Calculated properties

Q: What does r²SCAN+rVV10 give for the removal of one surface atom as Cu(g) on initially bare Cu(110), after adsorbing 2.8 O per nm² (0.72 nm² cell) (remark: not checked against measurements; a rebuilt layer, which a real surface needn't reach; an upper bound)?
A: The ΔE_removal at the most favorable site found, with any ligands drawn from the surface is 4.38 eV.

Task: estimate the r²SCAN+rVV10 result for the removal of one surface atom as H2O(g) on OH-terminated a-Al2O3 with 3.6 HCl/nm² adsorbed (rearranged structure) (1.11 nm² surface cell) (remark: not checked against measurements; a rebuilt layer, which a real surface needn't reach; an upper bound; one patch of a glass that a learned potential made).
Answer: ΔE_removal at the most favorable site found, with any ligands drawn from the surface 1.25 eV

Q: What does RPBE//r²SCAN+rVV10 give for the removal of one surface atom as AlI(g) on clean Al(110) surface after uptake of 1.1 I atoms/nm² (0.90 nm² surface cell) (remark: not checked against measurements; an upper bound)?
A: The ΔE_removal at the most favorable site found, with any ligands drawn from the surface is 1.78 eV.

Task: estimate the RPBE//r²SCAN+rVV10 result for the removal of one surface atom as SiBr(g) on Si0.5Ge0.5(100)-(2×1), with one H on each dimer atom, after replacing 4.9 H per nm² by Br (1.23 nm² cell) (remark: not checked against measurements; an upper bound; one random arrangement of the alloy).
Answer: ΔE_removal at the most favorable site found, with any ligands drawn from the surface 4.28 eV